(10-1) Al5Ga6MgNb3O24 surface [Cm, #8] | DFT-r2SCAN | surface energy: 1.15 J/m2
Ca2FGa2N2Na [I4/mmm, #139] | DFT-r2SCAN | calculated band gap: 0.00 eV
AuGe2Pd8 [C2/m, #12] | DFT-r2SCAN | bulk modulus: 155 GPa
ordered YSe0.75S0.25 [R-3m, #166] | DFT-r2SCAN | spread of the superconducting gap over the Fermi surface in r2SCAN, with any correction for spin-orbit coupling: 69 % | London penetration depth without defects in r2SCAN, with any correction for spin-orbit coupling: 60 nm | coherence length without defects in r2SCAN, with any correction for spin-orbit coupling: 371 nm | product of λ and the phonons' mean square energy in r2SCAN, with any correction for spin-orbit coupling: 126 meV² | logarithmic mean energy of the phonons that couple in r2SCAN, with any correction for spin-orbit coupling: 12.6 meV
Cd2PtZr [F-43m, #216] | DFT-HSE06 | volume: 18.8 Å³/atom
CsIn2SbAs [Pmmn] | DFT-PBEsol | phonon-limited resistivity at 300 K: 41.0 μΩ cm
Br4O6Os3 [Pmmm, #47] | r²SCAN+rVV10 (remark: the magnetic order is undecided) | net moment: 0.07 μB/atom
SV [Cmcm, #63] | DFT-HSE06 | calculated least direct gap: 2.43 eV
ordered Hf0.875Ti0.125O2 [P1, #1] | DFT-HSE06 | calculated band gap: 4.90 eV
calcium ferrite-type O4Sc2Sr | DFT-r2SCAN | bulk modulus: 155 GPa
InAl2F7 [Pmc21] | DFT-r2SCAN | net moment: 0.00 μB/atom
B6Mo5 [Cmmm, #65] | DFT-r2SCAN | density: 8.35 g/cm³ | energy above competing phases: 41 meV/atom | cohesive energy: 6.40 eV/atom | states at Fermi level: 0.39 per eV per atom
(120) AlCsSSe surface [P2_1/c, #14] | DFT-r2SCAN | surface energy: 0.17 J/m2
SrLaTaVO6 [Pc] | r²SCAN+U | bulk modulus: 155 GPa
ordered Sn0.5Ge0.5Te [Cm, #8] | r²SCAN+rVV10 | energy of formation: -0.15 eV/atom
C2Li4LuO4Sc3 [R3m, #160] | DFT-r2SCAN | net moment: 0.00 μB/atom
GaInTe5 [P-42c, #112], temperature: 300 | Boltzmann equation in PET-MAD, on a structure that the potential relaxed and DFT didn't | mean lattice thermal conductivity at 300 K by the Boltzmann equation in a learned potential: 1.37 W/(m K) | lattice thermal conductivity in its best direction at 300 K by the Boltzmann equation in a learned potential: 2.04 W/(m K) | lattice thermal conductivity in its worst direction at 300 K by the Boltzmann equation in a learned potential: 1.04 W/(m K) | ratio of the best direction's lattice thermal conductivity to the worst's at 300 K by the Boltzmann equation in a learned potential: 1.97 | mean lattice thermal conductivity with one isotope of each element at 300 K by the Boltzmann equation in a learned potential: 1.39 W/(m K) | mean width of the phonons, as a share of their frequency, at 300 K by the Boltzmann equation in a learned potential: 1.91 %
TlCuO [I41/a] | r²SCAN+U | shear modulus: 6 GPa | Young's modulus: 17 GPa
GaSe [Pnnm], bands: hse06, direction: fastest, kelvin: 300, field: 100, length: 50 | ensemble Monte Carlo (on r²SCAN's valleys corrected by HSE06) (remark: with couplings borrowed from higher states) | electron mobility along the field by Monte Carlo: 190 cm²/(V s)
La3Mg [Pm-3m] | DFT-r2SCAN | energy of formation: -0.04 eV/atom
chalcopyrite GaLiTe2, gap: own, wavelength: 248, period: 100, width: 30, height: 150 | Meep, on r²SCAN+rVV10 | wire-grid extinction ratio at 248 nm: 44.0 dB | wire-grid transmittance at 248 nm: 41 %
BaLiSb [P6_3/mmc, #194] | r²SCAN+rVV10 | net moment: 0.00 μB/atom
(210) AlNbO6Ti surface [P4_2nm, #102] | DFT-r2SCAN | surface energy: 1.31 J/m2
BiSb2Sc3 [P-3m1, #164] | DFT-r2SCAN | net moment: 0.00 μB/atom
Rb2Sn2Te3 [I213] | DFT-r2SCAN | shear modulus: 1 GPa | Young's modulus: 3 GPa
Be2Pt2Zn [Immm, #71], no spin | DFT-r2SCAN | volume: 12.5 Å³/atom
MgSi5P2 [P-4m2] | r²SCAN+rVV10 | volume: 20.5 Å³/atom
AuGe2 [Pbca, #61] | DFT-r2SCAN | mean linear thermal expansion at 300 K in the full quasi-harmonic approximation by r2SCAN: 13.7 10⁻⁶/K | share of the positive part of the expansion at 300 K that modes with a negative Grüneisen parameter cancel, by r2SCAN: 0.00 % | lowest thermal expansion in any direction at 300 K by r2SCAN: 8.9 10⁻⁶/K | highest thermal expansion in any direction at 300 K by r2SCAN: 14.7 10⁻⁶/K
(100) Fe2GeS4 surface [P-42m, #111] | DFT-r2SCAN | surface energy: 0.47 J/m2
CrMoSe4 [Pm], (010) surface | r²SCAN+rVV10 | surface energy: 1.13 J/m2
LiScAl2 [Fm-3m], (111) surface | r²SCAN+rVV10 | surface energy: 1.41 J/m2
SiTeTi [P4/nmm, #129] | r²SCAN+D4 | energy of formation: -0.70 eV/atom